Calculations on Na3Ga3Te2O12 [R-3c] with HSE06 yield a calculated least direct gap of 3.90 eV.
Experimentally, CdSe (hexagonal, P63mc) has a band gap of 1.75 eV and a band gap of 1.74 eV. Calculations on cadmium selenide [P63/mmc] with HSE06 yield a calculated least direct gap of 1.40 eV and a calculated band gap with spin-orbit coupling of 1.10 eV.
Calculations on Ag2Hg4Cd2In2TeS9 [C2] with r2SCAN+rVV10 yield a calculated least direct gap of 0.42 eV.
Calculations on strontium hafnium selenide [Pnma] with HSE06+D3 yield a calculated least direct gap of 0.72 eV, a calculated band gap with spin-orbit coupling of 0.65 eV, a density of 6.86 g/cm³ and an energy above competing phases of -12 meV/atom.